Calculated properties

Mg7FeO16 (space group R-3)
functional: r2SCAN
remark: the magnetic order is undecided
largest atomic moment: 3.42 μB
magnetisation: 0.20 T
lead of parallel spins over the best other order: 0.0 meV per magnetic atom

NbSnO4 (space group Cm), Cu interstitial (Cu(i))
functional: r²SCAN, against HSE06's band edges
defect's deepest level, from the nearer band edge: 0.91 eV

Al2AuTh(131) surface (space group Cmcm)
functional: r2SCAN
surface energy: 1.2 J/m2

Al2Co15Pr2(01-12) surface (space group R-3m)
functional: r2SCAN
work function: 3.6 eV

EuCa3O4 (space group P4/mmm)
functional: r2SCAN
remark: the magnetic order is undecided
largest atomic moment: 6.58 μB
magnetisation: 0.71 T
size of the spin polarisation at Fermi level: 93 %
lead of parallel spins over the best other order: 1 meV per magnetic atom

PbMn2F6 (space group P-31m)
functional: r²SCAN+U
remark: the magnetic order is undecided
net moment: 0.0 μB/atom

Zr2Co17 (space group P63/mmc)
functional: r2SCAN
largest atomic moment: 1.89 μB
magnetisation: 1.40 T
size of the spin polarisation at Fermi level: 52 %
lead of parallel spins over the best other order: 90 meV per magnetic atom

Al6Ga2Co(10-12) surface (space group P-62m), spin-unpolarized
functional: r2SCAN
work function: 4.2 eV

ScGa (space group Cmcm), (111) surface
functional: r2SCAN
work function: 4.1 eV

gamma-salt of tartar
functional: r²SCAN+rVV10
net moment: 0.0 μB/atom

Ba2ZnP2 (space group Ibam)
functional: r2SCAN
energy of formation: -1.1 eV/atom

niobium(V) oxynitride (space group I4_1md), neutral Nb-site vacancy (VNb), Nb-rich growth conditions
functional: r2SCAN
defect formation energy: 6.7 eV

Ni2V4O9 (space group P-1)
functional: HSE06
energy of formation: -2.4 eV/atom

Tb2Pb2O7 (space group Fd-3m)
functional: r2SCAN
volume: 14 Å³/atom

CoTa3 (space group Pm-3n)
functional: r2SCAN
largest atomic moment: 0.94 μB
magnetisation: 0.00 T
size of the spin polarisation at Fermi level: 0.00 %
lead of parallel spins over the best other order: -4 meV per magnetic atom

AlCdCuS3 (space group Cm)
functional: r2SCAN
density: 4.05 g/cm³
energy above competing phases: 28 meV/atom
cohesive energy: 3.79 eV/atom